Simulation summary

1. NiSi₂ in C2/m, #12: r2SCAN mean distance from the Ni site to its 9 nearest neighbours 2.408 Å